Calculations on KPS2 (P-3m1, #164) with SCAN yield a mean electron effective mass of 0.23 electron masses.
Calculations on InGa3P2Sb2 (R3m) with HISS yield a volume of 25 Å³ per atom.
Calculations on In2Al4As3PSb2 (C2, #5) with DFT-PBEsol yield a hole mass (harmonic mean over directions) of 0.135 m_e, a shear modulus (Hill average) of 30.89 GPa, a Young's modulus (Hill average) of 79.47 GPa, a highest zone-centre vibration of the computed cell of 371.4 cm⁻¹, an energy of mixing from InAl2P2Sb and InAl2As2Sb in the Imm2 structure of -0.134 meV/atom and a Poisson's ratio (Hill average) of 0.286.
With DFT-PBEsol, we obtain for HfMoWC2 (R3m) a bulk modulus of 245 GPa.
With DFT (r2SCAN), we obtain for ordered PtGa0.25Al0.75 (P4/mmm, #123) a density of 13.33 g/cm³, a mean distance to the nearest neighbour of 2.656 Å, a lattice constant a of 4.330 Å, a lattice constant c of 6.188 Å and a mean distance from the Pt site to its 8 nearest neighbours of 2.661 Å.
With DFT (r2SCAN), we obtain for Y4InZn (P4/mmm, #123) a volume of 28 Å³ per atom.
Calculations on BeHgGeTe4 (I-4, #82) with DFT (r2SCAN) (remark: without LO-TO splitting) yield a highest zone-center phonon frequency of 437 cm⁻¹.
Calculations on Sn3Si7 (I-4m2) (+3% uniaxial strain along [110]) with hybrid DFT (HSE06) (remark: doubtful: the average over energy may be far from the value at the Fermi level itself, and can even change the other way) yield a density of states within about 0.2 eV of the Fermi level of 0.056 states/eV per atom.
Calculations on V2Rh3Ir3 (P-6m2) with PET-MAD-S 1.6 (machine-learned potential) yield a bulk modulus of 263 GPa.
Calculations on NaPbIrH6 (P3m1, #156) with DFT (r2SCAN) yield a formation energy of -0.2 eV per atom.
With r²SCAN+SOC, we obtain for Rh3Pt3Au2Zn4 (I4/mmm, #139) (under uniaxial strain of -0.8% in the [001] direction) a density of states within about 0.4 eV of the Fermi level of 0.651 states/eV per atom.
Calculations on ordered ZnS0.25Se0.75 (P-43m, #215) with DFT (r2SCAN) yield a lattice constant a of 5.596 Å, a density of 5.027 g/cm³, a mean distance to the nearest neighbour of 2.391 Å, a shortest distance from S to its first shell of neighbours of 2.358 Å and a longest distance from S to its first shell of neighbours of 2.358 Å.
Calculations on CSi3 (P-4m2, #115) with DFT (LDA) yield a calculated band gap of 0.0 eV.
Calculations on RbBrF6 (R-3m, #166) ((10-10) biaxial strain, ε = +3%) with DFT-PBEsol yield a volume of 18 Å³ per atom.
Calculations on SnCl2 (C2/m, #12) with rVV10 yield a lowest optical phonon at the zone centre (negative if imaginary) of 19.81 cm⁻¹.
Calculations on In4N3Sb (R3m, #160) with DFT-PBEsol yield a volume of 19 Å³ per atom.
Calculations on Cu2InGaO4 (P2/m, #10) with BLYP yield a calculated smallest direct gap of 0.682 eV.
Measurements on Sn (β-Sn, I41/amd) find a highest zone-centre phonon of 126.6 cm⁻¹ (Γ5 mode, zero-pressure value of fit to pressure data, Raman spectroscopy). Calculations on beta-Sn (I41/amd) (+0.5% uniaxial strain along [100]) with hybrid DFT (HSE06) (remark: without LO-TO splitting) yield a highest zone-center phonon frequency of 126 cm⁻¹.
With HSE03+SOC, we obtain for CaLaAuCu (P3m1, #156) a density of states within about 0.2 eV of the Fermi level of 0.760 states/eV per atom and a mean Fermi velocity of 3.258 10⁵ m/s.
Calculations on TaNi4Al5 (P4/mmm, #123) with HISS+SOC yield a density of states within about 0.2 eV of the Fermi level of 0.254 states/eV per atom.
With DFT-PBEsol, we obtain for ScWB2 (Amm2, #38) a formation energy of -0.6 eV per atom.
Calculations on MoRu4Al3 (P4/mmm, #123) with MS0 yield a volume of 14 Å³ per atom.
Calculations on Sr2In2Al2Te5Se3 (P1, #1) with DD-r²SCANH yield a calculated band gap of 2.1 eV.
With rSCAN, we obtain for AgRhPdZn (F-43m, #216) a calculated band gap of 0.0 eV.